Computed values

Within r2SCAN+rVV10, the band of the bend of CH bonded to two C and Hf (the 6th highest in wavenumber of 6 such; 3 modes per cell) at the reacting site after the step O-H* + (O)2Hf(C5H5)(NMe2)* → (O)3Hf(C5H5)* + HNMe2 (earlier: HfCp(NMe2)3 binds at O-H and loses NMe2 as HNMe2, then the grafted group loses NMe2 as HNMe2 to another O-H) on amorphous SiO2 with 4.1 OH per nm² (1.5 nm² cell) (remark: such values missed their lab check in r2SCAN+rVV10; one small patch, and a learned potential made the glass; the product may have lower forms) is found to have a harmonic vibrational frequency of the band's lowest mode of 825 cm⁻¹ and a maximum harmonic wavenumber among the band's modes of 843 cm⁻¹.
Within harmonic transition-state theory on rev-vdW-DF2, the elementary step BF2* + * → BF* + F* on Rh(100) (remark: this method missed its lab check on barriers) is found to have a log10 of the forward rate constant in s⁻¹ at 200 °C of 4.5, a log10 of the forward rate constant in s⁻¹ at 300 °C of 5.8, a log10 of the forward rate constant in s⁻¹ at 400 °C of 6.8 and a log10 kb (s⁻¹ per site, unit coverages) at 300 °C of 7.2.
free-standing monolayer 1H-MoS2 at 6% biaxial tension with two S vacancies, one in each face and as close as possible, plus one adsorbed In atom was studied in RPBE on r2SCAN+rVV10 geometries (remark: the same calculation in r2SCAN+rVV10 missed its lab check; the saddle is unconfirmed), where its transition-state energy relative to the isolated atom, for passage through the sheet equals -0.66 eV and its ΔETS for passing through the sheet (ref. adatom on pristine sheet) equals 0.85 eV.
the reaction CH3CH(CH3)OH* → CH3CH(CH2)OH* + H* on Mo(110) precovered with 1.1 PhMe per nm² (1.75 nm² cell) was studied in harmonic transition-state theory on RPBE//rev-vdW-DF2 (remark: any barrier to entering the layer is left out; may be too fast, as any rise to the separated fragments isn't counted), where its log₁₀ of the reaction probability per gas-surface collision at 300 °C, without blocking by the layer equals -12.0.